Calculated properties

formula  theory  remark  decadic logarithm of the forward rate coefficient in s⁻¹ at 200 °C  decadic logarithm of the forward rate coefficient in s⁻¹ at 300 °C  decadic logarithm of the forward rate coefficient in s⁻¹ at 400 °C  common logarithm of the rate constant of the back reaction in s⁻¹ per site, at 300 °C and unit coverages
dissociation of adsorbed CHCHCHCO into adsorbed CCHCHCO and H on Ru(0001)  harmonic transition-state theory on r²SCAN+rVV10//rev-vdW-DF2  the same calculation in rev-vdW-DF2 missed its lab check on barriers  11.4  11.7  12.0  7.4
cyclo[CH(O)CHCHCHCHCH]_ads → cyclo[CCHCHCH(O)CHCH]_ads + H_ads at the molybdenum (110) surface  harmonic transition-state theory on optB88-vdW//rev-vdW-DF2  the same calculation in rev-vdW-DF2 missed its lab check on barriers  3.3  5.1  6.3  4.8